First-principles data

Formula; Symmetry; Case; Theory; Remark; Result
Be₄O₇Te; #216; neutral V_Be, 48 atoms/cell; DFT-PBE; -; "total magnetic moment per cell 2 μ_B; largest on-site spin moment 0.238 μ_B"
TaTi₂Se₆ (tantalum titanium selenide); #12; -; rVV10; -; heat of formation -0.97 eV/atom
GeS₄Se₄Si₃; #1; -; DFT (LDA); -; "density ρ 3.634 g/cm3; average distance from each atom to its closest neighbor 2.188 Å; a-axis lattice constant 5.944 Å; b-axis lattice constant 5.963 Å; cell parameter along the c axis 7.818 Å; Ge–neighbour distance averaged over the 4 closest atoms 2.266 Å"
alpha-Hf; -; -; DFT-PBEsol; -; "near-Fermi-level density of states (DOS, window half-width ≈ 0.2 eV) 0.795 states/eV per atom; mean carrier speed at the Fermi energy 3.948 10⁵ m/s"
CaTe; -; (110) film, about 9 Å thick, with Zn for the outermost Ca; DFT-PBEsol; doubtful: the gap is so narrow that the bands may be crossed or inverted; computed band gap 0.06 eV
intermetallic LiPtAl₂; #225; neutral Al_Pt, 32 atoms/cell; DFT (LDA); -; near-Fermi-level density of states (DOS, window half-width ≈ 0.4 eV) 0.200 states/eV per atom
O₇Sc₂SiTi; #8; -; rev-vdW-DF2+U; doubtful; directional harmonic mean hole mass ⟨1/mh*⟩⁻¹ 4.808 mₑ
ZnCdRh₄O₈ (zinc cadmium rhodium oxide); #216; -; SevenNet-l3i5 (machine-learned potential); -; bulk elastic modulus 163 GPa
MnRhP₄ (manganese rhodium phosphide); #10; (110) slab, 9.7 Å thick film; DFT-PBEsol; doubtful: it includes the strain energy of another functional's geometry; surface energy γ 1.67 J/m2
Bi₄BrI₃; #8; Si_Bi (site 3 of 4), 1 in every 12 substituted; BLYP+D3; doubtful: it includes the strain energy of another functional's geometry; substitution energy E_sub 1.41 eV
CdZn₄Se₅ (cadmium zinc selenide); #119; -; Stillinger-Weber (force field); -; mean atomic volume 23.7 Å³ per atom
Ca3Ag3As2P; P-62m; -; SevenNet-0 (machine-learned potential); -; "C44 22.11 GPa; highest phonon frequency at q = 0 for the cell used in the calculation 187.7 cm-1; formation energy referenced to the P6̄2m phases of CaAgAs and CaAgP 7.196 meV atom⁻¹; Poisson's ratio (Voigt–Reuss–Hill average) 0.330; longitudinal wave velocity of the polycrystalline aggregate 4.006 km/s; polycrystalline shear wave velocity 2.017 km/s"
InN (indium nitride); -; neutral V_In, 36 atoms/cell; DFT-PBE; -; "average nearest-neighbor outward relaxation at the defect site 0.248 Å; largest displacement magnitude among host-lattice atoms 0.311 Å"
C₃Hf₂NTi₂; #166; -; PET-OMAD-S (machine-learned potential); -; heat of formation -1.21 eV/atom
(0001) intermetallic AuAg₃ surface; #194; 9.4 Å thick film; DFT-PBEsol; -; workfunction 4.68 eV
Mg₂SnO₄ (magnesium tin oxide); #55; (100) slab, 13.0 Å thick film; DFT-r2SCAN; -; E_vac − E_VBM 6.77 eV
GaInP2; Pm; -; DFT-PBEsol; -; "density ρ 4.519 g/cm3; average distance from each atom to its closest neighbor 2.410 Å; a-axis lattice constant 8.003 Å; b-axis lattice constant 3.993 Å; cell parameter along the c axis 11.34 Å; β (conventional cell) 90.06 degrees"
GeHfO₄; #88; F_O, 1 in every 16 substituted; SevenNet-l3i5 (machine-learned potential); -; substitution energy E_sub 0.22 eV
CdHgTe₂ (cadmium mercury telluride); #160; (112̄0) slab, 7.1 Å thick film; DFT-PBE; -; E_vac − E_VBM 5.12 eV
Cu₂HgSe₄Si; #82; Ge_Si, 1 in every 4 substituted; PET-MAD-S 1.6 (machine-learned potential); -; substitution energy E_sub 0.44 eV
AsNb₂P₃Ta₂; #8; -; MS2; doubtful: it includes the strain energy of another functional's geometry; heat of formation -0.90 eV/atom
ferroelectric LiNbO₃; -; neutral Nb_Li, 40-atom host supercell, chemical potentials taken from the elemental phases; MACE-MPA-0 (machine-learned potential); -; E_form 0.71 eV
ThPb; R-3m; (11-20) surface, 3.5 Å film; r²SCAN+SOC; doubtful: it includes the strain energy of another functional's geometry; surface energy γ 0.94 J/m2
(101̄0) C14 Laves phase Ru₂Zr surface; -; 13.3 Å thick film; DFT-r2SCAN; doubtful: it includes the strain energy of another functional's geometry; surface energy γ 2.62 J/m2
(111) Cu surface; -; 12.6 Å thick film; DFT (LDA); -; near-Fermi-level density of states (DOS, window half-width ≈ 0.2 eV) 0.323 states/eV per atom
O₃SSr; #11; -; MACE-MPA-0 (machine-learned potential); -; mean atomic volume 15.2 Å³ per atom
boehmite (AlHO₂); #36; neutral V_Al, 32 atoms/cell; rev-vdW-DF2; -; "average nearest-neighbor outward relaxation at the defect site 0.150 Å; largest displacement magnitude among host-lattice atoms 0.190 Å"
Pb₂ZrTiO₆ (lead zirconium titanium oxide); #99; Bi_Ti, 1 in every 4 substituted; DFT (LDA); doubtful; substitution energy E_sub 7.64 eV
TiNbRu4Al2; R-3m; Hf substituting for Nb, 1 in 4; DFT (LDA); doubtful; near-Fermi-level density of states (DOS, window half-width ≈ 0.4 eV) 0.546 states/eV per atom
GeSi₂; #156; -; DFT-PBE; -; "computed maximum bandgap in the neighbourhood of the Fermi energy 0.551 eV; computed energy gap between occupied and unoccupied states 0.551 eV"
ScCu₃In₂O₆ (scandium copper indium oxide); #12; (010) slab, 4.9 Å thick film; DFT-HSE06; -; computed band gap 1.71 eV
MgAl; R-3m; (11-20) surface, 9.1 Å film; DFT-PBE; -; "average distance from each atom to its closest neighbor 2.887 Å; film thickness (nucleus to nucleus) 7.650 Å; minimum nearest-neighbour distance 2.800 Å"